Computed values

| Crystal | Space group | System | Functional | Calculated band gap [eV] |
|---|---|---|---|---|
| Al₅Cu | P-3m1, no. 164 | on the lattice of AgAl5 | HSE12s | 0.0 |
| Ga₃Au₂Ca | P6/mmm, no. 191 | - | HSE06 hybrid DFT | 0.0 |